Cd3Se2Te2Zn (space group Amm2), V(Se)[0] (next to 2 Cd and 2 Zn), 32-atom supercell, elemental reference states | r2SCAN+D3(BJ) (remark: doubtful: it includes the strain energy of another functional's geometry) | defect formation enthalpy ΔHf: 3.28 eV